Simulation summary

Formula & Functional & Al-H bond length in the transition state (breaking bond) [Å] & ν$_{imag}$ of the transition state (magnitude, slab frozen) [cm^-1] & q$_{Bader}$(ads) at the TS [e] \\
\hline
the reaction AlH(CH3)* → Al(CH3)* + H* on Al/Rh-terminated RhAl(110) & rev-vdW-DF2 & 2.54 & 305 & 0.92 \\